Computed values

MACE-MPA-0 (machine-learned potential) run on InAsSTe2 (space group Imm2, orthorhombic) (remark: without LO-TO splitting) finished: maximum zone-center phonon frequency (no LO-TO splitting) = 189 1/cm
PET-OMat-S (machine-learned potential) run on MnRePt6Ni (space group Fmm2) (remark: without LO-TO splitting) finished: maximum zone-center phonon frequency (no LO-TO splitting) = 243 1/cm
GGA-PBEsol run on PtNp (space group Cmcm, orthorhombic), +2% (001) biaxial strain (remark: without LO-TO splitting) finished: maximum zone-center phonon frequency (no LO-TO splitting) = 127 1/cm
MACE-MPA-0 (machine-learned potential) run on NiCuPt4W2 (space group P4/nmm, tetragonal) (remark: without LO-TO splitting) finished: maximum zone-center phonon frequency (no LO-TO splitting) = 216 1/cm
rVV10 run on C22H19NOSe (space group P1, triclinic), P = 1 GPa (remark: without LO-TO splitting) finished: maximum zone-center phonon frequency (no LO-TO splitting) = 3133 1/cm
PET-OMat-S (machine-learned potential) run on Co5Mg2O7 (space group Imm2, orthorhombic) (remark: without LO-TO splitting) finished: maximum zone-center phonon frequency (no LO-TO splitting) = 613 1/cm
rVV10 run on GeSeTe (space group Immm, orthorhombic) (remark: without LO-TO splitting) finished: maximum zone-center phonon frequency (no LO-TO splitting) = 256 1/cm
SevenNet-0 (machine-learned potential) run on Ir2Si (space group P-62m, hexagonal) (remark: without LO-TO splitting) finished: maximum zone-center phonon frequency (no LO-TO splitting) = 383 1/cm
HSE run on Zn4NiCuGa2 (space group P4/mmm) (remark: without LO-TO splitting) finished: maximum zone-center phonon frequency (no LO-TO splitting) = 219 1/cm
GGA-PBEsol run on In2Zn12ZrHf (space group I4/mmm, tetragonal) (remark: without LO-TO splitting) finished: maximum zone-center phonon frequency (no LO-TO splitting) = 221 1/cm
PET-OMAD-S (machine-learned potential) run on Cd5SnSeTe5 (space group Cm, monoclinic) (remark: without LO-TO splitting) finished: maximum zone-center phonon frequency (no LO-TO splitting) = 137 1/cm
MACE-MPA-0 (machine-learned potential) run on AlIn5Sb3As3 (space group P3m1, trigonal) (remark: without LO-TO splitting) finished: maximum zone-center phonon frequency (no LO-TO splitting) = 295 1/cm
PET-OMat-S (machine-learned potential) run on HgZnSi2P4 (space group I-4, tetragonal) (remark: without LO-TO splitting) finished: maximum zone-center phonon frequency (no LO-TO splitting) = 474 1/cm
GGA-PBEsol run on Bi2UY (space group P4/mmm, tetragonal) (remark: without LO-TO splitting) finished: maximum zone-center phonon frequency (no LO-TO splitting) = 157 1/cm
PET-MAD-S 1.6 (machine-learned potential) run on Zn2SnCdTe4 (space group I-4, tetragonal) (remark: without LO-TO splitting) finished: maximum zone-center phonon frequency (no LO-TO splitting) = 172 1/cm
GGA-PBEsol run on NbTaPbBaO6 (space group F-43m, cubic) (remark: without LO-TO splitting) finished: maximum zone-center phonon frequency (no LO-TO splitting) = 739 1/cm
GGA-PBEsol run on Zn2Pt4Sc3 (space group C2/m, monoclinic) (remark: without LO-TO splitting) finished: maximum zone-center phonon frequency (no LO-TO splitting) = 273 1/cm
DFT-LDA run on Co6FeGe (space group P-6m2, hexagonal) (remark: without LO-TO splitting) finished: maximum zone-center phonon frequency (no LO-TO splitting) = 310 1/cm
PET-MAD-S 1.6 (machine-learned potential) run on AuCuK2I6 (space group I4/mmm, tetragonal) (remark: without LO-TO splitting) finished: maximum zone-center phonon frequency (no LO-TO splitting) = 267 1/cm
PET-MAD-S 1.6 (machine-learned potential) run on InWCl6 (space group F-43m, cubic) (remark: without LO-TO splitting) finished: maximum zone-center phonon frequency (no LO-TO splitting) = 380 1/cm
r²SCAN+D3(BJ) run on C4H3BrN2 (space group P2_1/c, monoclinic), P = 1 GPa (remark: without LO-TO splitting) finished: maximum zone-center phonon frequency (no LO-TO splitting) = 3180 1/cm
GGA-PBEsol run on Al2CoIr2MnTi2 (space group P-4m2, tetragonal) (remark: without LO-TO splitting) finished: maximum zone-center phonon frequency (no LO-TO splitting) = 388 1/cm
PET-OMat-S (machine-learned potential) run on Ni2PtRh2Fe3 (space group Cm, monoclinic) (remark: without LO-TO splitting) finished: maximum zone-center phonon frequency (no LO-TO splitting) = 263 1/cm
MACE-MPA-0 (machine-learned potential) run on SnPd5 (space group C2/m, monoclinic) (remark: without LO-TO splitting) finished: maximum zone-center phonon frequency (no LO-TO splitting) = 201 1/cm